Calculated properties

We ran r2SCAN+rVV10 on tetragonal Al3LaTe6 (space group P4/ncc) and found that its energy of formation is -0.86 eV per atom.
We ran r2SCANh on orthorhombic SmLiO2 (space group Pnma) and found that its energy of formation is -3.09 eV per atom.
When orthorhombic Ga4Nb6LaB8 (space group Cmmm) (no spin) is calculated with r²SCAN, the energy of formation is -0.61 eV per atom.
When ScGaTe2Se (space group Pnma) is calculated with r2SCAN+rVV10, the energy of formation is -1.06 eV per atom.